Simulation summary

LaY2PdPt2Sn3 (space group No. 38) by r2SCAN -> unscreened plasma frequency 2.87 eV, square root of the mean-square Fermi velocity 4.78 ×10⁵ m/s, ρλ 29.2 ×10⁻¹⁶ Ω m², min. plasma freq. 2.33 eV, maximum plasma frequency 3.54 eV, ρ0λ along the best axis 18.5 ×10⁻¹⁶ Ω m²
La2NiSb2 (space group No. 194) by r2SCAN+rVV10 -> unscreened plasma frequency 1.15 eV, square root of the mean-square Fermi velocity 3.04 ×10⁵ m/s, ρλ 119 ×10⁻¹⁶ Ω m², min. plasma freq. 0.89 eV, maximum plasma frequency 1.25 eV, ρ0λ along the best axis 106 ×10⁻¹⁶ Ω m²
TiNbCu2Ge4 (space group No. 99) by r2SCAN -> unscreened plasma frequency 2.95 eV, square root of the mean-square Fermi velocity 5.01 ×10⁵ m/s, ρλ 29.7 ×10⁻¹⁶ Ω m², min. plasma freq. 1.59 eV, maximum plasma frequency 3.43 eV, ρ0λ along the best axis 22.2 ×10⁻¹⁶ Ω m²
Ta3CP (space group No. 63) by r2SCAN -> unscreened plasma frequency 5.01 eV, square root of the mean-square Fermi velocity 5.33 ×10⁵ m/s, ρλ 11.2 ×10⁻¹⁶ Ω m², min. plasma freq. 3.95 eV, maximum plasma frequency 6.26 eV, ρ0λ along the best axis 8.16 ×10⁻¹⁶ Ω m²
La3Pd2Cu3 (space group No. 63) by r2SCAN -> unscreened plasma frequency 2.68 eV, square root of the mean-square Fermi velocity 3.11 ×10⁵ m/s, ρλ 23.6 ×10⁻¹⁶ Ω m², min. plasma freq. 2.18 eV, maximum plasma frequency 2.97 eV, ρ0λ along the best axis 18.1 ×10⁻¹⁶ Ω m²
NbMo2Te6 (space group No. 12) by r2SCAN+rVV10 -> unscreened plasma frequency 0.51 eV, square root of the mean-square Fermi velocity 2.50 ×10⁵ m/s, ρλ 497 ×10⁻¹⁶ Ω m², min. plasma freq. 0.18 eV, maximum plasma frequency 0.66 eV, ρ0λ along the best axis 311 ×10⁻¹⁶ Ω m²
SrPt3In6 (space group No. 11) by r2SCAN -> unscreened plasma frequency 4.03 eV, square root of the mean-square Fermi velocity 5.94 ×10⁵ m/s, ρλ 19.1 ×10⁻¹⁶ Ω m², min. plasma freq. 3.29 eV, maximum plasma frequency 5.12 eV, ρ0λ along the best axis 12.2 ×10⁻¹⁶ Ω m²
Hf2ZrV9 (space group No. 166) by r2SCAN -> unscreened plasma frequency 2.16 eV, square root of the mean-square Fermi velocity 1.61 ×10⁵ m/s, ρλ 19.1 ×10⁻¹⁶ Ω m², min. plasma freq. 1.63 eV, maximum plasma frequency 2.38 eV, ρ0λ along the best axis 16.2 ×10⁻¹⁶ Ω m²
Ir2Ga9 (space group No. 7) by r2SCAN -> unscreened plasma frequency 2.75 eV, square root of the mean-square Fermi velocity 4.76 ×10⁵ m/s, ρλ 33.8 ×10⁻¹⁶ Ω m², min. plasma freq. 2.24 eV, maximum plasma frequency 3.16 eV, ρ0λ along the best axis 28.0 ×10⁻¹⁶ Ω m²
LiCeCd6 (space group No. 123) by r2SCAN -> unscreened plasma frequency 3.82 eV, square root of the mean-square Fermi velocity 5.74 ×10⁵ m/s, ρλ 21.7 ×10⁻¹⁶ Ω m², min. plasma freq. 3.37 eV, maximum plasma frequency 4.03 eV, ρ0λ along the best axis 20.9 ×10⁻¹⁶ Ω m²
Sc6Cu5Au (space group No. 65) by r2SCAN -> unscreened plasma frequency 4.35 eV, square root of the mean-square Fermi velocity 4.54 ×10⁵ m/s, ρλ 12.6 ×10⁻¹⁶ Ω m², min. plasma freq. 4.10 eV, maximum plasma frequency 4.70 eV, ρ0λ along the best axis 11.3 ×10⁻¹⁶ Ω m²
CaMg2Ag (space group No. 63) by r2SCAN -> unscreened plasma frequency 4.97 eV, square root of the mean-square Fermi velocity 6.76 ×10⁵ m/s, ρλ 14.6 ×10⁻¹⁶ Ω m², min. plasma freq. 3.98 eV, maximum plasma frequency 5.41 eV, ρ0λ along the best axis 12.5 ×10⁻¹⁶ Ω m²
Fe3Ni13 (space group No. 187) by r2SCAN -> unscreened plasma frequency 5.70 eV, square root of the mean-square Fermi velocity 4.30 ×10⁵ m/s, ρλ 9.83 ×10⁻¹⁶ Ω m², min. plasma freq. 5.45 eV, maximum plasma frequency 5.82 eV, ρ0λ along the best axis 9.20 ×10⁻¹⁶ Ω m²
La2MgPd4Sn3 (space group No. 115) by r2SCAN -> unscreened plasma frequency 3.64 eV, square root of the mean-square Fermi velocity 4.78 ×10⁵ m/s, ρλ 18.9 ×10⁻¹⁶ Ω m², min. plasma freq. 2.89 eV, maximum plasma frequency 3.96 eV, ρ0λ along the best axis 15.6 ×10⁻¹⁶ Ω m²
Sr2Ag3Sn5 (space group No. 72) by r2SCAN -> unscreened plasma frequency 3.42 eV, square root of the mean-square Fermi velocity 7.20 ×10⁵ m/s, ρλ 33.2 ×10⁻¹⁶ Ω m², min. plasma freq. 1.65 eV, maximum plasma frequency 4.84 eV, ρ0λ along the best axis 17.6 ×10⁻¹⁶ Ω m²
Sc2RhIrAl4 (space group No. 38) by r2SCAN -> unscreened plasma frequency 4.27 eV, square root of the mean-square Fermi velocity 4.53 ×10⁵ m/s, ρλ 13.0 ×10⁻¹⁶ Ω m², min. plasma freq. 4.01 eV, maximum plasma frequency 4.69 eV, ρ0λ along the best axis 11.2 ×10⁻¹⁶ Ω m²